DFT results

formula  system  theory  remark  result
decomposition of surface-bound SiFCH3 to surface-bound SiCH3 and fluorine adatom on Ru(0001)  -  harmonic transition-state theory on r²SCAN+rVV10//rev-vdW-DF2  the same calculation in rev-vdW-DF2 missed its lab check on barriers  log10 of the forward rate coefficient in s⁻¹ at 200 °C 4.2; log10 of the forward rate coefficient in s⁻¹ at 300 °C 5.7; log10 of the forward rate coefficient in s⁻¹ at 400 °C 6.7; log10(k_rev/s⁻¹) at 300 °C, per site at unit coverages 9.1
CH3CCHCCH(a) → CH3CCHC(a) + CH(a), NiSi(111), Ni/Si termination  -  harmonic transition-state theory on r²SCAN+rVV10//rev-vdW-DF2  the same calculation in rev-vdW-DF2 missed its lab check on barriers  log10 of the forward rate coefficient in s⁻¹ at 200 °C -4.7; log10 of the forward rate coefficient in s⁻¹ at 300 °C -1.6; log10 of the forward rate coefficient in s⁻¹ at 400 °C 0.7; log10(k_rev/s⁻¹) at 300 °C, per site at unit coverages 0.1
dissociation of adsorbed CH3CH2CH2CH3 into adsorbed CH3CH2CH2CH2 and H on the Al/Rh-terminated RhAl(110) surface  -  harmonic transition-state theory on r²SCAN+rVV10//rev-vdW-DF2  the same calculation in rev-vdW-DF2 missed its lab check on barriers  log10 of the forward rate coefficient in s⁻¹ at 200 °C 4.3; log10 of the forward rate coefficient in s⁻¹ at 300 °C 5.7; log10 of the forward rate coefficient in s⁻¹ at 400 °C 6.7; log10(k_rev/s⁻¹) at 300 °C, per site at unit coverages 7.7; log10 of the probability of reaction per surface impingement from the gas at 300 °C -4.9
the reaction Al(CH3)2ClI* + TaI4* → Ta(CH3)I4* + Al(CH3)ClI* on Al-terminated Al3Ta(110)  -  harmonic transition-state theory on r²SCAN+rVV10//rev-vdW-DF2  the same calculation in rev-vdW-DF2 missed its lab check on barriers; only an estimate, as no saddle converged  log10 of the forward rate constant in site⁻¹ s⁻¹ at 200 °C and unit coverages -8.5; log10 of the forward rate constant in site⁻¹ s⁻¹ at 300 °C and unit coverages -5.0; log10 of the forward rate constant in site⁻¹ s⁻¹ at 400 °C and unit coverages -2.5; log10(k_rev/s⁻¹) at 300 °C, per site at unit coverages -0.8
the reaction CH3CH(CH2)OH* → CH3CH(CH)OH* + H* on Co(0001)  -  harmonic transition-state theory on RPBE//rev-vdW-DF2  -  log10 of the forward rate coefficient in s⁻¹ at 200 °C 8.0; log10 of the forward rate coefficient in s⁻¹ at 300 °C 8.9; log10 of the forward rate coefficient in s⁻¹ at 400 °C 9.5; log10(k_rev/s⁻¹) at 300 °C, per site at unit coverages 7.8
elementary step CH3CH2CH2* → CH3CH2CH* + H* on the N-terminated (10-11) surface of ε-phase TaN  -  harmonic transition-state theory on optB88-vdW//rev-vdW-DF2  the same calculation in rev-vdW-DF2 missed its lab check on barriers  log10 of the forward rate coefficient in s⁻¹ at 200 °C 5.7; log10 of the forward rate coefficient in s⁻¹ at 300 °C 7.0; log10 of the forward rate coefficient in s⁻¹ at 400 °C 7.9; log10(k_rev/s⁻¹) at 300 °C, per site at unit coverages 1.0
reaction IrO(chd)* → Ir(chd)* + O* on Ir(111)  chd: 1,3-cyclohexadiene  harmonic transition-state theory on RPBE//rev-vdW-DF2  -  log10 of the forward rate coefficient in s⁻¹ at 200 °C 13.0; log10 of the forward rate coefficient in s⁻¹ at 300 °C 13.1; log10 of the forward rate coefficient in s⁻¹ at 400 °C 13.1; log10(k_rev/s⁻¹) at 300 °C, per site at unit coverages 5.8
reaction Ru(chd)(CO)2* → Ru(chd)(CO)* + CO* on Al-terminated RuAl(100)  chd: 1,3-cyclohexadiene  harmonic transition-state theory on rev-vdW-DF2  this method missed its lab check on barriers  log10 of the forward rate coefficient in s⁻¹ at 200 °C -3.4; log10 of the forward rate coefficient in s⁻¹ at 300 °C -0.6; log10 of the forward rate coefficient in s⁻¹ at 400 °C 1.4; log10(k_rev/s⁻¹) at 300 °C, per site at unit coverages 2.9
MoO(OH)F2* fragmentation step giving MoOF2* + OH* on an Mo(110) slab  -  harmonic transition-state theory on optB88-vdW//rev-vdW-DF2  the same calculation in rev-vdW-DF2 missed its lab check on barriers; the saddle has no imaginary mode on a rigid slab  log10 of the forward rate coefficient in s⁻¹ at 200 °C 9.1; log10 of the forward rate coefficient in s⁻¹ at 300 °C 9.9; log10 of the forward rate coefficient in s⁻¹ at 400 °C 10.4; log10(k_rev/s⁻¹) at 300 °C, per site at unit coverages 6.9
CCHCHCHCC(ads) → CHCHCHC(ads) + C2(ads) on Al3Ti(110) with Al termination  -  harmonic transition-state theory on optB88-vdW//rev-vdW-DF2  the same calculation in rev-vdW-DF2 missed its lab check on barriers; the barrier may be too low, as DFT didn't follow the whole path  log10 of the forward rate coefficient in s⁻¹ at 200 °C 3.6; log10 of the forward rate coefficient in s⁻¹ at 300 °C 5.3; log10 of the forward rate coefficient in s⁻¹ at 400 °C 6.6; log10(k_rev/s⁻¹) at 300 °C, per site at unit coverages 3.6
reaction Mo((CH3)3CN)2(N(CH3)2)2(NH3)* → Mo((CH3)3CN)2(HN(CH3)2)(N(CH3)2)(NH2)* on Mo/N-terminated β-Mo2N(001)  -  harmonic transition-state theory on r²SCAN+rVV10//rev-vdW-DF2  the same calculation in rev-vdW-DF2 missed its lab check on barriers; the program warned about an electronic state; only an estimate, as no saddle converged; further bonds break past the saddle  log10 of the forward rate coefficient in s⁻¹ at 200 °C 1.8; log10 of the forward rate coefficient in s⁻¹ at 300 °C 3.8; log10 of the forward rate coefficient in s⁻¹ at 400 °C 5.1; base-10 logarithm of the reverse reaction rate constant in s⁻¹ at 300 °C 3.7
reaction CoCp2* → Co(cyclo[CCHCHCHCH])(Cp)* + H* on Co/Si-terminated CoSi(100)  -  harmonic transition-state theory on optB88-vdW//rev-vdW-DF2  the same calculation in rev-vdW-DF2 missed its lab check on barriers  log10 of the forward rate coefficient in s⁻¹ at 200 °C 11.0; log10 of the forward rate coefficient in s⁻¹ at 300 °C 11.2; log10 of the forward rate coefficient in s⁻¹ at 400 °C 11.4; log10(k_rev/s⁻¹) at 300 °C, per site at unit coverages 2.8; log10 of the probability of reaction per surface impingement from the gas at 300 °C 0.0